Within HSE06 on r2SCAN geometries, a Zn atom (bonded to 4 O; 3.51 Å from the defect) at an O vacancy (charge +2; the missing O was bonded to 1 In and 2 Ga; nearest metals Ga at 2.4 Å, Zn at 2.7 Å, Ga at 2.7 Å, In at 2.8 Å and Zn at 2.8 Å) in amorphous InGaZnO4 (cooled at 3 K/ps) (remark: such values missed their lab check; a learned potential made the glass) is found to have a QCC C_Q for Zn-67 of -26.6 MHz.